Simulation summary

formula  space group  case  method  average displacement of first-nearest-neighbor atoms away from the defect site [Å]  maximum displacement of a host atom from its unrelaxed position [Å]
PtNiCuAl2  P3m1  neutral Al vacancy (next to 3 Al, 3 Cu, 2 Ni and 3 Pt), 30-atom cell  PBEsol  -0.032  0.143